DFT results

formula & symmetry & functional & result \\
\hline
O$_6$Sr$_2$VY & #14 & r2SCAN & heat of formation -3.19 eV/atom \\
LiMg$_4$Sb$_3$ & #166 & r2SCAN+rVV10 & signed distance to the hull of all other phases (positive above) 10 meV atom⁻¹ \\